DFT results

Crystal & Case & Method & Remark & Result \\
\hline
Te-doped GaAs (F-43m, 3.4×10²⁰ cm⁻³, 1.56% of As sites substituted) & regularly spaced neutral dopants, constrained to the pristine r2SCAN cell, no SO coupling & r2SCAN & the same calculation in HSE06 missed its lab check & computed electron-induced band gap change in the pristine host (jellium model, equal carrier density) -0.002 eV \\
Ge-doped InAs (F-43m, 6.6×10²⁰ cm⁻³, 3.7% of As sites substituted) & ordered doping with neutral centers, lattice parameters constrained to undoped r2SCAN+rVV10 values, excluding spin-orbit coupling & r2SCAN & the same calculation in HSE06 missed its lab check & computed band gap change of the undoped host at the same hole concentration in a jellium background 0.012 eV; blue shift of the absorption edge of the undoped host at the same hole concentration in jellium 0.442 eV; optical effective mass m*$_{opt}$ of the dopant-free host with as many holes and a uniform neutralizing background 0.482 m0; unscreened Drude plasma frequency of the pure host with equivalent jellium-compensated hole doping 1.37 eV \\